According to r2SCAN, orthorhombic Mg7Tl5 [Cmmm] has a mass per unit volume of 6.99 g/cm³, an E_compound − E_competing phases of 22 meV/atom, an E_coh per atom of 1.90 eV per atom and a density of states at the Fermi level of 0.36 per eV per atom.